N12 run on RaIn2H6 (R3m) (remark: doubtful: it includes the strain energy of another functional's geometry) finished: formation energy = 0.25 eV/atom
r²SCAN-L run on tetragonal MgInZr8Cu2 (I4/mmm) finished: density of states within about 0.4 eV of the Fermi level = 0.857 states/eV per atom